gas-phase dissociative electron attachment e⁻ + benzotriazole → C6H4N3⁻ (SMILES c1ccc2c(c1)[N]N=N2) + H / CCSD(T)//ωB97X-D3(BJ) (remark: not checked against measurements) / thermodynamic threshold (T = 0 K) 0.87 eV
aqueous substitution reaction between H<sub>3</sub>PO<sub>4</sub> and Zr(OH)<sub>3</sub>(NHZr(OH)<sub>3</sub>) yielding Zr(OH)<sub>3</sub>(OP(O)(OH)<sub>2</sub>) and Zr(OH)<sub>3</sub>(NH<sub>2</sub>), undissociated solutes at 1 mol L⁻¹ in pure water, no explicit solvent molecules / r2SCAN-D4/SMD//B3LYP-D4 (remark: checked against only a few measurements) / ΔG at 25 °C -96.7 kJ/mol
Mo(110)/a-Al<sub>2</sub>O<sub>3</sub>/Mo(110) MIM structure with 6.2 added oxygen atoms per nm², added O atom (bonded to 3 Al at 1.75 to 1.91 Å; 3.5 Å into the amorphous Al2O3 from the electrode's outer plane) at interstitial O (3.5 Å into the amorphous Al2O3 from the electrode's outer plane) in a stack / r2SCAN ΔSCF (remark: atoms' shifts narrowly missed their lab check; one small model of the interface; the stack has a lower, rebuilt form; includes a wider rearrangement of the stack; the shift's zero is unsure by a few tenths of an eV) / O 1s binding energy shift with respect to the average in defect-free amorphous Al<sub>2</sub>O<sub>3</sub> at 3–5.5 Å from the metal -0.26 eV
decomposition of surface-bound CH<sub>2</sub>CCH to surface-bound CH<sub>2</sub>CC and hydrogen adatom on Cu(111) / RPBE//rev-vdW-DF2 / barrier height from the adsorbed reactant to the transition state 1.47 eV